{"formula": "SrMn3O6", "sg": "Cc", "xc": "r2SCAN+U", "other spins edge below the valence band top [eV]": 1.24, "other spins edge above the conduction band bottom [eV]": 1.17}